DFT results

According to r2SCAN, tetragonal SnCa₂SrO (P4/mmm) has a bulk modulus of 56 GPa.
At the r2SCAN+U level, orthorhombic VMg₂CaF₈ (Cmmm) shows a bulk modulus of 96 GPa.
At the r2SCAN level, orthorhombic Ag₃B₅O₉ (P2₁2₁2₁) shows a bulk modulus of 81 GPa.
At the r2SCAN level, tetragonal Zn₄AuPt₃Ca₂ (P4̄m2) shows a bulk modulus of 104 GPa.
According to r2SCAN, cubic Cr₄AlAuS₈ (F4̄3m) has a bulk modulus of 97 GPa.
According to r2SCAN, tetragonal Ti₂Ge (P4/nmm) has a bulk modulus of 130 GPa.
According to r2SCAN, rhombohedral SnAg₂Ba (R3̄m) has a bulk modulus of 42 GPa.
At the r2SCAN+U level, monoclinic Co₃NbP₄O₁₆ (Pm) shows a bulk modulus of 52 GPa.
According to r2SCAN, Pt2Si3 (Pnma) has a bulk modulus of 165 GPa.
According to r2SCAN, trigonal Ga₂VNb₃C₂ (P3m1) has a bulk modulus of 182 GPa.
According to r2SCAN+U, orthorhombic perovskite FeNaF₃ has a bulk modulus of 71 GPa.
At the r2SCAN level, orthorhombic Al₄NiSr (Pmma) shows a bulk modulus of 59 GPa.
According to r2SCAN, orthorhombic Au₃CuLa₂ (Pmm2) has a bulk modulus of 82 GPa.
According to r2SCAN+rVV10, CH10AlFN2O6P2 (Cmcm) has a bulk modulus of 38 GPa.
According to r2SCAN+rVV10, monoclinic Bi₂MgCa₂ (P2₁/c) has a bulk modulus of 35 GPa.
At the r2SCAN+U level, Cr2O(PO4)2 (Pnma) shows a bulk modulus of 89 GPa.